Calculated properties

crystal, system, theory, "C 1s core-level binding energy (CLBE, from the surface's pre-adsorption vacuum level, aligned to one measured peak) [eV]"
bare α-Al2O3(1-102), "C atom (bonded to H and 2 C; one of 5 alike) of intact adsorbed aniline, coverage 0.82 per nm²", r2SCAN ΔSCF on r2SCAN+rVV10 geometries, 290.24